We ran r²SCAN with HSE06's shift on amorphous Sb40Se52Te8 (remark: a learned potential made the glass; this method failed a lab check: Tauc gap, between like materials) and found that its calculated Tauc gap is 1.25 eV.
We ran r²SCAN with HSE06's shift on PSe9 glass (remark: a learned potential made the glass; this method failed a lab check: Tauc gap, between like materials) and found that its calculated Tauc gap is 1.42 eV.